The etch step (*O)SiF3 + H2O(g) → *OH + SiF3(OH)(g) (H2O breaking the last Si-O back bond; once the site has reacted with 1 HF) on hydroxylated low-quartz SiO2(0001) with 9.7 geminal Si-OH per nm² (1.44 nm² surface cell) was studied in r²SCAN+rVV10, where its interatomic Si-O distance in the activated complex (bond made by the reaction) equals 1.75 Å, its interatomic O-H distance in the activated complex (bond made by the reaction) equals 1.19 Å, its r(O-H) at the TS, bond broken equals 1.27 Å, its r(Si-O) at the TS, bond broken equals 1.89 Å and its lower bound on the imaginary frequency of the transition state equals 1027 cm⁻¹.